Calculated properties

## hexagonal BN, (Be_B–Be_B) defect complex, at the measured lattice, charge 0, spin 1, about C1 symmetry, nucleus: B with 3 N at 1.42 to 1.44 Å, 1.42 Å from the atom with the most spin
r²SCAN on HSE06 geometries results
remark: in a test radical the isotropic part was over 25% off the all-electron value
isotropic ¹¹B hyperfine coupling a: -12.9 MHz
axial ¹¹B hyperfine coupling b (A∥ = a + 2b): 1.82 MHz